Co$_{2}$FeB [Pnma, orthorhombic], interstitial selenium atom
functional: r²SCAN
total magnetic moment of the cell with one extra Se atom relative to the pristine cell: -2.5 μ_B

UFeBa$_{2}$O$_{6}$ [Fm-3m, cubic], interstitial selenium atom
functional: r²SCAN+U
total magnetic moment of the cell with one extra Se atom relative to the pristine cell: 0.00 μ_B

Nb$_{3}$C [Pmmn, orthorhombic], interstitial selenium atom
functional: r²SCAN
total magnetic moment of the cell with one extra Se atom relative to the pristine cell: 0.00 μ_B

Ge2AsTe6 [C2/c], interstitial Se
functional: r²SCAN+rVV10
total magnetic moment of the cell with one extra Se atom relative to the pristine cell: 0.00 μ_B